Calculated properties

[r2SCAN+U] Zn₂Fe₇O₁₂ [I4₁/amd]: hole eff. mass (ab plane) = 4.1 m_0
[r²SCAN] CsSmW₂O₈ [P3̄m1]: distance between the nearest tungsten and oxygen atoms = 1.74 Å, distance between the nearest samarium and oxygen atoms = 2.31 Å, distance between the nearest cesium and oxygen atoms = 3.27 Å
[r²SCAN] SrCaB₁₂ [P4/mmm]: Im ε_inter at ħω = 0.5 eV = 0.00, Im ε_inter at ħω = 0.75 eV = 0.00, Im ε_inter at ħω = 1 eV = 0.01, Im ε_inter at ħω = 1.25 eV = 0.02, Im ε_inter at ħω = 1.5 eV = 0.03, Im ε_inter at ħω = 2 eV = 0.16
[r²SCAN] LaYPd₄Ge₂ [P6̄m2]: wavelength of the reflectance dip = 530 nm, R_min at the reflectivity dip = 29 %
[r²SCAN] PrNdN₂ [R3̄m]: distance between the nearest neodymium and nitrogen atoms = 2.58 Å, distance between the nearest praseodymium and nitrogen atoms = 2.60 Å
[r²SCAN] CuP₃O₉ [P2₁2₁2₁]: saturation magnetisation μ_0M_s = 0.16 T
[r2SCAN+rVV10] CsSiTe₃ [Cc]: avg. Bader vol. (Cs) = 40.0 Å^3, avg. Bader vol. (Si) = 15.8 Å^3, avg. Bader vol. (Te) = 44.9 Å^3
[r2SCAN+rVV10] UCI [C2/m]: n(U 6d) per atom summed over filled states = 2.4, n(U 5f) per atom summed over filled states = 2.9, E_F-referenced center of mass of the occupied U 5f partial DOS = -0.80 eV, n(C 2p) per atom summed over filled states = 2.9, n(I 5p) per atom summed over filled states = 5.1, E_F-referenced center of mass of the occupied I 5p partial DOS = -3.73 eV
[r²SCAN] Ba2SnSbO6 [Fm-3m]: Im ε_inter at ħω = 3 eV = 0.09, Im ε_inter at ħω = 5 eV = 1.2
[r²SCAN] Nb8Ge [Fmmm]: Im ε_inter at ħω = 3 eV = 17, Im ε_inter at ħω = 5 eV = 15
[r2SCAN+rVV10] C₄H₈Br₂N₄Zn [P2₁/c]: n(H 1s) per atom summed over filled states = 0.6, H 1s-band center vs. VBM (occupied states) = -5.05 eV, n(Br 4p) per atom summed over filled states = 5.7, Br 4p-band center vs. VBM (occupied states) = -0.64 eV
[r²SCAN] ZrIrAl₅ [P4/mmm]: principal component of the electric field gradient at the zirconium site = -2.75 ×10²¹ V/m², asymmetry parameter η of the Zr EFG tensor = 0.00, Zr quadrupolar coupling magnitude = 11.7 MHz, highest Zr NQR frequency = 3.51 MHz